Zr<sub>2</sub>VMo<sub>3</sub>N<sub>6</sub> [#149] | DFT-r2SCAN | DOS within ~0.4 eV of E<sub>F</sub>: 0.351 states/eV per atom
BaSr<sub>3</sub>Ni<sub>4</sub>Si<sub>4</sub> [#107], +2.25% (100) biaxial strain | rev-vdW-DF2 | DOS within ~0.4 eV of E<sub>F</sub>: 0.680 states/eV per atom | average in-plane stress (σ<sub>xx</sub> + σ<sub>yy</sub>)/2 (tensile > 0): 1.282 GPa
ScMnFe<sub>3</sub>Co [#160] | DFT-r2SCAN | DOS within ~0.4 eV of E<sub>F</sub>: 0.811 states/eV per atom | spin polarization around the Fermi energy: -55.88 % | highest zone-center phonon frequency of the computed cell: 354.9 cm^-1 | largest local spin magnetic moment μ<sub>spin</sub>: 3.754 Bohr magnetons | mixing enthalpy with respect to F-43m ScMnFe<sub>4</sub> and F-43m ScMnCo<sub>4</sub>: -65.47 meV atom⁻¹
Ga<sub>6</sub>N<sub>2</sub>P<sub>2</sub>SbAs [#1] | r²SCAN+SOC | DOS within ~0.4 eV of E<sub>F</sub>: 0.044 states/eV per atom
Pt<sub>9</sub>MgAl<sub>2</sub> [#164], at the lattice parameters of Pt<sub>9</sub>Al<sub>2</sub>Ga | SCAN+rVV10 | DOS within ~0.4 eV of E<sub>F</sub>: 0.528 states/eV per atom
ZrSc<sub>5</sub>C<sub>3</sub> [#8] | DFT-r2SCAN | DOS within ~0.4 eV of E<sub>F</sub>: 0.631 states/eV per atom | highest zone-center phonon frequency of the computed cell: 575.8 cm^-1 | mixing enthalpy with respect to R-3m Sc<sub>2</sub>C and R-3m Zr<sub>2</sub>C: 0.365 meV atom⁻¹
Y4ZrTa3As4 [C2/m] | LAK (remark: doubtful) | DOS within ~0.4 eV of E<sub>F</sub>: 0.588 states/eV per atom
Y<sub>2</sub>ScPt<sub>6</sub>Pd<sub>3</sub> [#12] | DFT-r2SCAN | DOS within ~0.4 eV of E<sub>F</sub>: 0.647 states/eV per atom
Sc3AlB8 [P6/mmm] | DFT-PBEsol | DOS within ~0.4 eV of E<sub>F</sub>: 0.239 states/eV per atom | G<sub>Hill</sub>: 186.3 GPa | aggregate Young's modulus Y (VRH): 427.6 GPa | elastic stiffness c11: 523.6 GPa | elastic stiffness c12: 81.43 GPa | elastic stiffness c13: 56.36 GPa
PdAuIn<sub>2</sub> [#71] | DFT-PBEsol | DOS within ~0.4 eV of E<sub>F</sub>: 0.266 states/eV per atom | highest zone-center phonon frequency of the computed cell: 150.2 cm^-1
1T-CrS<sub>2</sub> | DFT (LDA) | DOS within ~0.4 eV of E<sub>F</sub>: 0.666 states/eV per atom | spin polarization around the Fermi energy: 79.24 % | largest local spin magnetic moment μ<sub>spin</sub>: 2.385 Bohr magnetons
Sr<sub>2</sub>Au [#164] | DFT-HSE06 | DOS within ~0.4 eV of E<sub>F</sub>: 0.644 states/eV per atom | highest zone-center phonon frequency of the computed cell: 107.0 cm^-1
TiC [I4/mmm] | HSEsol | DOS within ~0.4 eV of E<sub>F</sub>: 0.100 states/eV per atom | highest zone-center phonon frequency of the computed cell: 635.5 cm^-1
CuTi2P3 [P-4m2] | SG4 | DOS within ~0.4 eV of E<sub>F</sub>: 0.506 states/eV per atom
TaNb2Mo2Rh [I4mm] | DFT-PBEsol | DOS within ~0.4 eV of E<sub>F</sub>: 0.701 states/eV per atom | G<sub>Hill</sub>: 75.35 GPa | aggregate Young's modulus Y (VRH): 204.5 GPa | highest zone-center phonon frequency of the computed cell: 258.3 cm^-1 | mixing enthalpy with respect to P4/mmm Ta<sub>3</sub>Mo<sub>2</sub>Rh and P4/mmm Nb<sub>3</sub>Mo<sub>2</sub>Rh: 0.598 meV atom⁻¹ | Poisson's ratio (Voigt–Reuss–Hill average): 0.357
Ru<sub>4</sub>NiPd<sub>3</sub>P<sub>4</sub> [#215] | DFT-r2SCAN (remark: doubtful) | DOS within ~0.4 eV of E<sub>F</sub>: 0.495 states/eV per atom
Re<sub>4</sub>S<sub>3</sub>Se<sub>5</sub> [#156] | PBEsol+SOC | DOS within ~0.4 eV of E<sub>F</sub>: 0.823 states/eV per atom
Hf<sub>3</sub>Se<sub>2</sub> [#139] | HSE12s | DOS within ~0.4 eV of E<sub>F</sub>: 0.268 states/eV per atom
Nb<sub>6</sub>Mo<sub>2</sub>WPt<sub>3</sub> [#71] | DFT-PBEsol (remark: doubtful: the cells may differ in a second way, such as a distortion that only some of them made, so their differences needn't come from the stated change) | DOS within ~0.4 eV of E<sub>F</sub>: 1.021 states/eV per atom | highest zone-center phonon frequency of the computed cell: 227.3 cm^-1
CaIn<sub>2</sub>Bi [#12] | DFT-r2SCAN | DOS within ~0.4 eV of E<sub>F</sub>: 0.413 states/eV per atom
TiCoAl<sub>2</sub> [#65] | rev-vdW-DF2 | DOS within ~0.4 eV of E<sub>F</sub>: 0.762 states/eV per atom
Mo<sub>3</sub>AsP<sub>2</sub> [#190] | rev-vdW-DF2 | DOS within ~0.4 eV of E<sub>F</sub>: 0.434 states/eV per atom | mixing enthalpy with respect to P-6m2 MoP and P-6m2 MoAs: 20.67 meV atom⁻¹
Lu5ScBi3Te3 [Cm] | DFT-r2SCAN | DOS within ~0.4 eV of E<sub>F</sub>: 0.451 states/eV per atom | highest zone-center phonon frequency of the computed cell: 171.0 cm^-1 | mixing enthalpy with respect to R-3m Sc<sub>2</sub>BiTe and R-3m Lu<sub>2</sub>BiTe: -0.990 meV atom⁻¹
rock-salt TiN | DFT-r2SCAN | DOS within ~0.4 eV of E<sub>F</sub>: 0.415 states/eV per atom | G<sub>Hill</sub>: 203.7 GPa | aggregate Young's modulus Y (VRH): 496.8 GPa | elastic stiffness c11: 633.7 GPa | elastic stiffness c12: 126.5 GPa | elastic stiffness c44: 175.8 GPa; vs measured: shear modulus = 176.2 GPa, Young's modulus = 345 GPa, C11 = 625 GPa (cubic), C12 = 165 GPa (cubic), C44 = 163 GPa (cubic)